First-principles data

Formula & Case & Functional & Remark & Vertical level above valence band of Si (charge -1 to -2) [eV] & Relaxation energy after the vertical transition (charge -1 to -2) [eV] & Mass-weighted displacement ΔQ between the charge states (-1/-2) [amu^½ Å] \\
\hline
near-interface Si vacancy at SiO2 on Si(001) (model 3) & d = 0.6 Å into Si from interface 2, site coordinated by 2 O and 2 Si atoms & HSE06 & one site in one model; a metastable level; includes a wider rearrangement of the stack; not converged with the cell's size; this method missed its lab check & 1.28 & 0.23 & 2.6 \\